Simulation summary

Crystal	Symmetry	Case	Method	Remark	Result
wurtzite InP	P63mc	-2.4% biaxial strain in the (11-20) plane, other dimensions held	DFT (PBEsol)	-	energy difference ΔE with respect to the unstrained lattice 15.80 meV per atom; mean in-plane normal stress in the tension-positive convention -4.193 GPa
CsAg2RhF6	R-3	-	HSE12s+SOC	-	calculated bandgap energy 4.49 eV
InGeTe3	P-31m	-	HSE06+D3(BJ)	-	harmonic mean of the directional hole effective masses 0.326 m0; VRH shear modulus G 20.11 GPa; E_VRH 50.55 GPa; elastic modulus C11 87.02 GPa; elastic modulus C12 27.56 GPa; elastic modulus C13 16.01 GPa
VTi3C4	Cmmm	-	LAK	-	calculated bandgap energy 0.00 eV
CdHg2ZnTe3S	Cm	-	DFT (PBEsol)	-	bulk elastic modulus 47 GPa
ScGaAlN3	P3m1	-	DFT (r2SCAN)	without LO-TO splitting	maximum zone-center phonon frequency (no LO-TO splitting) 725 cm-1
Pb3Ge5	Amm2	on the lattice of Sn3Ge5	DFT (PBEsol)	-	density of states within about 0.2 eV of the Fermi energy 0.176 states/eV per atom
ZrVW	P4/nmm	lattice parameters set to TiVW values	DFT (r2SCAN)	-	room-temperature resistivity 35.4 μΩ-cm
BaTiN2	I-42d	pressurized to 20 GPa	DFT (PBEsol)	-	lowest optical-branch frequency at the BZ center (negative for an imaginary mode) 83.04 cm-1; mean electronic dielectric constant ε∞ 8.527; long-wavelength refractive index n∞ averaged over polarisation directions 2.920; extraordinary minus ordinary refractive index -0.302
MgCdSc8Zr2	I4/mmm	-	hybrid DFT (HSE06)	-	formation energy from the elements -0.03 eV per atom
NbCoSi	F-43m	+1.5% [111] uniaxial strain	r²SCAN50	-	calculated direct gap Eg,dir 3.794 eV
Ba4CaS5	I4/mmm	-	PET-OMat-S+D3(BJ) (machine-learned potential)	-	bulk elastic modulus 46 GPa
BaAgZn2Ga	Imm2	at 4 GPa	PET-OMAD-S (machine-learned potential)	-	lowest optical-branch frequency at the BZ center (negative for an imaginary mode) 48.15 cm-1
Hf2Co	P-3m1	lattice parameters set to Hf2Ru values	DFT (PBEsol)	-	density of states within about 0.2 eV of the Fermi energy 1.445 states/eV per atom
HgZn4S3Te2	Imm2	-	hybrid DFT (HSE06)	-	formation energy from the elements -0.66 eV per atom
CdB2TiO6	R-3	-	hybrid DFT (HSE06)	without LO-TO splitting	maximum zone-center phonon frequency (no LO-TO splitting) 1242 cm-1